Simulation summary

We ran r2SCAN+rVV10 on the ligand transfer F* + SiCl(CH3)3 → Cl* + SiF(CH3)3, which hands Cl to a top Si atom (originally bonded to 3 O and 1 F) on a-SiO2 with 4.1 F/nm² (1.45 nm^2 surface supercell) (remark: one patch of a glass that a learned potential made; the surface is metastable, as it has a lower form) and found that its length of the new Cl-Si bond in the product is 2.01 Å.